DFT (PBEsol) gives CoRhAgCu [P1] a ΔHf of 0.25 eV per atom.

optB88-vdW predicts that Vac_Ga (q = 0) in In3GaN4 [Pm] (32-atom cell) has a calculated energy separation between the highest filled and lowest empty states of 0.144 eV.

PET-OMat-S (machine-learned potential) gives Th3Co3Sn2Pb [Amm2] a Hill-averaged shear modulus GH of 45.36 GPa, a polycrystalline Young's modulus (Hill) of 118.9 GPa, a max. Γ phonon freq. (computed cell) of 205.2 1/cm, an excess enthalpy over a mechanical mixture of P-62m ThCoSn and P-62m ThCoPb of -3.104 meV per atom, a Poisson's ratio νH in the Hill approximation of 0.310 and a polycrystalline longitudinal sound velocity of 3.830 km s⁻¹.

DFT (PBE) gives ZnTe [F-43m] a lattice constant a of 6.180 Å, a density of 5.432 g/cm3, an avg. NN distance rNN of 2.676 Å and a mean nearest-neighbour (NN) distance of zinc for a coordination number of 4 of 2.676 Å. Experimentally, ZnTe (F-43m) has a = 6.088 Å and a density of 5.636 g/cm³ (300 K).